Simulation summary

Q: What does r2SCAN-D4/SMD//B3LYP-D4 with no outer waters give for the aqueous conversion of [Hf(H3SiO4)(OH)(H2O)5]²⁺ (distorted pentagonal bipyramidal, singlet, ligand bound by 1 O, protonated at O ×3) to [Hf(H3SiO4)(OH)(H2O)4]²⁺ (octahedral, singlet, ligand bound by 1 O, protonated at O ×3) (balanced by liquid water; ligand, in any protonation state: silicate) (remark: not checked against measurements)?
A: The standard Gibbs energy change at 25 °C is 7.8 kJ/mol.